First-principles data

Task: estimate the DFT-PBEsol result for trigonal Ti3VC2P2 (space group No. 164) (+3.6% uniaxial strain along [0001]).
Answer: density of states within about 0.4 eV of the Fermi energy 0.439 states/eV per atom, E(ε) − E(0) 12.23 meV per atom and uniaxial stress (tension positive) 9.168 GPa

Q: What does GLLB-SC give for orthorhombic AgHS (space group No. 26)?
A: The direction-averaged hole mass mh (harmonic mean) is 0.613 m₀.